DFT results

According to PET-OMat-S (machine-learned potential), CuAgZnSiTe4 in I-4 has a formation enthalpy of -0.17 eV atom⁻¹.
According to DFT-PBEsol, As3O4I in P4/mmm has a formation enthalpy of -0.79 eV atom⁻¹.